Computed values

Formula & Symmetry & Method & Result \\
\hline
TlMgPO4·6H2O & Pmn21 & r2SCAN+rVV10 & crystallographic density Dx 3.12 g/cc \\
F2MgMnO8P2V & P-1 & r2SCAN+U & P–O nearest-neighbor distance 1.53 angstrom; V–O nearest-neighbor distance 1.85 angstrom; V–F nearest-neighbor distance 1.95 angstrom; Mg–O nearest-neighbor distance 2.02 angstrom; Mn–O nearest-neighbor distance 2.08 angstrom \\